[the study of doping limits (r2SCAN, against HSE06's band edges)] ZnSiAsP (space group I212121): n-type doping limit (E_CBM − EF) = 0.155 eV, p-type pinning energy relative to the VBM = -0.20 eV
[r2SCAN+U+rVV10] ZnMoO4 (space group P2/c), (010) surface: ionization potential = 7.38 eV
[DFT (r2SCAN)] Zr3AlC2 MAX phase: surface energy of the most stable facet and termination in the C-rich limit = 1.82 J/m2, C-rich-limit work function ϕ of the energetically favoured termination of the easiest-to-form face = 4.54 eV
[r2SCAN+rVV10, averaged at 300 K] olivine-type Cd2GeO4 (space group Pnma): average hole effective mass = 2.29 m0